We ran r2SCAN+rVV10 on BaCuP (space group P6_3/mmc, #194) and found that its mass density is 5.58 g/cm3, its formation energy ΔE_cp relative to the most competing phases is -57 meV/atom, its atomization energy per atom is 4.20 eV/atom and its electronic density of states at the Fermi level N(E_F) is 0.12 per eV per atom.